Computed values

Within PBEsol on rescaled r2SCAN geometries, a freestanding 2.88-nm-thick (101)-oriented thin film of titanium trialuminide (Al₃Ti) (space group I4/mmm) (D022 structure, 33 atomic layers, both faces Al-terminated and cut 0.87 Å above the next Al layer) (remark: this method missed its lab check on elements' work functions) is found to have a work function Φ of 4.04 eV.
an otherwise bare Y₂O₃(111) slab in the bixbyite structure carrying 9.3 adsorbed HCl per nm² (1.94 nm² cell) was studied in r2SCAN+rVV10 (remark: a rebuilt layer, which a real surface needn't reach), where its LUMO energy of the top half of the slab with respect to the vacuum level equals -2.68 eV.
A surface O atom (bonded to 3 Hf; 3.9 Å below the adsorbate-free surface's top heavy atom) beside intact adsorbed Ta(NMe2)5 on a-HfO₂ functionalized with OH at 6.7 groups/nm² (coverage 0.84 per nm²) was studied in r2SCAN on r2SCAN+rVV10 geometries (remark: one small patch, and a learned potential made the glass; a bond of the surface opens), where its ground-state q_Bader(O) equals -1.27 e and its final-state partial charge on O from Bader analysis, including the charge of the core hole equals -0.78 e.
S_Si in 4H-silicon carbide (space group P6₃mc) (4H polytype, charge 0, Cs symmetry) was studied in HSE06 at r2SCAN's lattice, where its average distance between the defect S atom and 3 neighboring C atoms equals 1.803 angstrom.
Sn_Cd in zinc-blende cadmium telluride (with the pure elements as reservoirs) was studied in r2SCAN+rVV10 with HSE06 band edges (remark: not checked against measurements), where its formation energy (EF = Eg/2) equals 1.38 eV and its most stable charge state with the Fermi level at midgap equals 1 e.
A surface Mg atom (bonded to 5 O; 2.2 Å below the adsorbate-free surface's top heavy atom) beside reacted NF3 (split into FN (on Mg and O) and 2 × F (on Mg)) on pristine MgO(100) (coverage 0.71 per nm²) was studied in PBEsol ΔSCF on r2SCAN+rVV10 geometries (remark: its lab check passed, but had no case like this; other products may be lower), where its binding energy offset of the magnesium 2p3/2 photoemission peak from the substrate's own peak equals 0.48 eV.
Within hybrid DFT (HSE06), N_O accompanied by added H near the interface of an a-SiO₂ layer on a-InGaZnO₄ (model #2) (3.5 Å into the amorphous InGaZnO4 from interface 2) (remark: one site in one model; the passivant doesn't stay bonded at the defect; its depth differs with its charge) is found to have a total spin magnetization in charge state +5 of 1 μB and a largest atomic Hirshfeld spin population, on N, charge state +5 of 0.56 μB.
Within r2SCAN+rVV10, a surface O atom (bonded to Si, and to V of the adsorbate; 0.4 Å below the adsorbate-free surface's top heavy atom) beside the adsorbed product of the step O-VO(OiPr)2* + H → O-VO(OiPr)(OCMe2)* + H2 (earlier: VO(OiPr)3 binds at O-H and loses OiPr as iPrOH) on (101)-oriented α-cristobalite SiO₂ with a single-silanol surface concentration of 4.9 × 10¹⁴ cm⁻² (coverage 0.61 per nm²) (remark: the product may have lower forms) is found to have a length of the O–Si bond of 1.58 angstrom and an O–V bond length to the adsorbate of 1.88 angstrom.